DFT results

GGA-PBE gives ZnHfP2 in R3m (at 2 GPa) a unit-cell edge length a of 4.022 Å, a unit-cell parameter c of 19.12 Å, a mass density of 5.687 g/cc, a ⟨d_NN⟩ of 2.418 Å, a minimum distance from Hf to its nearest neighbors of 2.424 Å and a longest Hf–X distance (X = first-shell neighbor) of 2.522 Å. GGA-PBE gives TaNbN2 in Pmm2, orthorhombic (+2.4% biaxial (100) strain at constant perpendicular cell length) a D(E) averaged from about 0.4 eV below to about 0.4 eV above E_F of 0.099 states/eV per atom, an elastic strain energy of 29.22 meV/atom and an average in-plane normal stress (+ tensile, − compressive) of 17.12 GPa. r2SCAN+rVV10 predicts that HfSSe in P3m1, trigonal has an enthalpy of formation of -1.72 eV/atom. SevenNet-l3i5 (machine-learned potential) gives Gd2SeO in R-3m, rhombohedral a bulk modulus K of 109 GPa. r²SCAN predicts that monoclinic Bi2O3 ((010) biaxial strain, ε = +3%) has a hole eff. mass (directional harmonic avg.) of 1.223 mₑ, an elastic strain energy of 11.14 meV/atom and an average in-plane normal stress (+ tensile, − compressive) of 3.603 GPa. GGA-PBE predicts that Nb2W3 in Fmmm, orthorhombic has a V/N of 16.8 Å³ per atom. GGA-PBE predicts that CsBiF6 in R-3 has a static ε_r of 5.9. PET-MAD-S 1.6 (machine-learned potential) predicts that Nb2ZrN3 in P2/m, monoclinic has an enthalpy of formation of -1.40 eV/atom. GGA-PBEsol gives HfS2 in P21/c a V/N of 19.5 Å³ per atom. GGA-PBEsol gives a two-dimensional (2D) nanosheet of WTiTe4 an enthalpy of formation of -0.26 eV/atom. GGA-PBE predicts that Nb2Ti2CN in Pm, monoclinic has a V/N of 13.3 Å³ per atom. HSE03 predicts that Li3BiS3 in R3c has a calculated E_g^dir of 3.388 eV. GGA-PBE predicts that InGaAl2O6 in Cm, monoclinic ((001) biaxial strain, ε = +1%) has an elastic strain energy of 1.431 meV/atom and an average in-plane normal stress (+ tensile, − compressive) of 2.325 GPa. Experimentally, GaN (P63mc) has a band gap of 3.45 eV (wurtzite, 298 K). GW (G₀W₀@PBEsol) predicts that wurtzite GaN in P63mc, hexagonal has a calculated band-gap energy of 3.13 eV. GFN1-xTB (tight binding) gives GeSi3 in Fmm2 (-1.5% uniaxial strain along [001]) a lowest zone-centre optic mode frequency (negative when imaginary) of 100.6 cm^-1. PBE0@PBE gives Cs2HgO2 in I4/mmm (-1% biaxial strain in the (001) plane) a calculated band-gap energy of 4.29 eV.